bare hex-La$_{2}$O$_{3}$(0001), ordered monolayer of the carboxylic acid C13H26O2 (R-COOH → RCOO* + H*, R = dodecyl, H* on a surface anion), 4.99 molecules per nm², 2 per cell; rev-vdW-DF2 (remark: this kind of calculation missed its lab check; such tilts were far too large; includes a rearrangement of the surface); mean tilt of the tails from the surface normal 41 degrees